First-principles data

| Crystal | System | Functional | Result |
|---|---|---|---|
| first intermediate in the aqueous cleavage of the Si-Ge bond of SiH2(GeH3)-GeH3 (a cluster model of SiGe) by water (helped by ethylenediamine) | 3 further explicit waters, etchant at 1 mol/L, associative path; at this point: adduct | B3LYP-D4/C-PCM | Si(central)–Ge(leaving) bond length 2.821 Å; silicon–oxygen distance in the new bond 1.781 Å; entering group–reaction centre–leaving group bond angle 171 degrees |
| intermediate formed during Si–Ge scission of the SiGe model cluster Si(GeH₃)₂F-GeH₃ by aqueous HF | 3 further explicit waters, etchant at 1 mol/L, associative path; at this point: adduct | B3LYP-D4/C-PCM | Si(central)–Ge(leaving) bond length 2.397 Å |
| SiH(SiH₃)₂–GeH₃ molecule in water | unreacted, with the bond to be attacked shown as a dash | B3LYP-D4/C-PCM | Si(central)–Ge(leaving) bond length 2.394 Å |
| second transition state in the aqueous oxidation of the Si-Ge bond of SiH(GeH3)2-GeH3 (a cluster model of SiGe) by HO2⁻ | 3 further explicit waters, etchant at 1 mol/L, multistep oxidation; at this point: Ge-O forms, Si-Ge breaks and O-O breaks | B3LYP-D4/C-PCM | Si(central)–Ge(leaving) bond length 2.531 Å; imag. freq. (abs. value) 517 cm^-1 |
| first intermediate in the aqueous cleavage of the Si-Ge bond of SiH2F-GeH3 (a cluster model of SiGe) by F⁻ | 3 further explicit waters, etchant at 1 mol/L, associative path; at this point: adduct | B3LYP-D4/C-PCM | Si(central)–Ge(leaving) bond length 2.403 Å |
| the first intermediate in the aqueous cleavage of the Si-Ge bond of SiH2(GeH3)-GeH3 (a cluster model of SiGe) by OH⁻ | 3 further explicit waters, etchant at 1 mol/L, associative path; at this point: adduct | B3LYP-D4/C-PCM | Si(central)–Ge(leaving) bond length 2.681 Å; silicon–oxygen distance in the new bond 1.817 Å; entering group–reaction centre–leaving group bond angle 179 degrees |
| third transition state in the aqueous cleavage of the Si-Ge bond of SiH2F-GeH3 (a cluster model of SiGe) by water | 3 further explicit waters, in pure water, associative path; at this point: 2 H transfers | B3LYP-D4/C-PCM | Si(central)–Ge(leaving) bond length 4.139 Å; imag. freq. (abs. value) 1058 cm^-1 |
| transition state 2 of the aqueous-phase SiH(GeH₃)(SiH₃)-GeH₃ + HF reaction (Si–Ge scission, cluster model of SiGe) | 3 further explicit waters, etchant at 1 mol/L, associative path; at this point: Si-Ge breaks | B3LYP-D4/C-PCM | Si(central)–Ge(leaving) bond length 3.835 Å; imag. freq. (abs. value) 55 cm^-1 |
| transition state 1 of the SiH(OH)₂-GeH₃ + OH⁻ reaction in water (Si–Ge scission, cluster model of SiGe) | 3 further explicit waters, etchant at 1 mol/L, associative path; at this point: Si-O forms | B3LYP-D4/C-PCM | Si(central)–Ge(leaving) bond length 2.392 Å; imag. freq. (abs. value) 185 cm^-1; forming Si–O bond distance 2.363 Å; ∠(forming bond, bond to LG) 80 degrees |
| first intermediate in HF-induced Si–Ge bond rupture in water for a SiH(GeH₃)₂–GeH₃ cluster representing SiGe | 3 further explicit waters, etchant at 1 mol/L, associative path; at this point: adduct | B3LYP-D4/C-PCM | Si(central)–Ge(leaving) bond length 2.397 Å; silicon–fluorine distance in the new bond 1.886 Å; entering group–reaction centre–leaving group bond angle 90 degrees |
| fourth transition state in the aqueous cleavage of the Si-Ge bond of SiF3-GeH3 (a cluster model of SiGe) by F⁻ | 3 further explicit waters, etchant at 1 mol/L, associative path; at this point: 2 H transfers | B3LYP-D4/C-PCM | Si(central)–Ge(leaving) bond length 6.041 Å; imag. freq. (abs. value) 451 cm^-1 |
| third intermediate in the aqueous cleavage of the Si-Ge bond of Si(GeH3)F2-GeH3 (a cluster model of SiGe) by HF2⁻ | 3 further explicit waters, etchant at 1 mol/L, associative path; at this point: with the bond broken and a new group on the center | B3LYP-D4/C-PCM | Si(central)–Ge(leaving) bond length 5.223 Å |